Simulation summary

| compound | space group | functional | remark | E$_{mix}$ (ref. FrCdCl$_3$ and FrCdI$_3$, both Pm$\bar{3}$m) [meV atom⁻¹] |
|---|---|---|---|---|
| CdFrICl$_2$ | No. 123 | HSE06 | doubtful: the cell and its end members may not have kept one structure | 37.56 |